First-principles data

According to revTPSS, a (001)-oriented slab of MgO (about 8 Å thick, with Zn for the outermost Mg) has an ionization energy of 4.90 eV.
At the DFT-PBEsol level, Mo2Co2Ni in I4/mmm shows a volume of 12.3 Å^3/atom.
At the PBE+D3 level, Ga on the Al site (GaAl) (next to 1 As and 3 P) in rhombohedral Al2PAs in R3m (1 in 14) shows a ΔE_sub of 0.38 eV.
According to SevenNet-l3i5 (machine-learned potential), monoclinic La2ScAlO6 in Cm has a formation energy from the elements of -3.31 eV per atom.
At the r²SCAN+rVV10 level, the (11-20) facet of rhombohedral InAlPAs in R3m (4.1 Å film) shows a calculated minimum direct energy gap of 2.335 eV.
At the PET-OMat-S+D3(BJ) (machine-learned potential) level, a sheet of InSbSTe2 in R3m (2 layers) shows a cleavage energy of 0.42 J/m^2.
At the DFT (r2SCAN) level, Ag on the Ru site (AgRu) in tetragonal LaRu2P2 in I4/mmm (10% Ag) shows a lattice parameter a of 3.997 Å, a unit-cell parameter c of 11.30 Å, a mean distance between the dopant and its 4 nearest neighbours of 2.528 Å and an atomic volume change ΔΩ/Ω0 of 1.665 %.
According to PET-MAD-S 1.6+D3(BJ) (machine-learned potential), monoclinic Sb2BiBrI2 in P21 (remark: doubtful: it relaxed to a cell whose proportions differ from the given one's by over 8%) has a B0 of 23 GPa.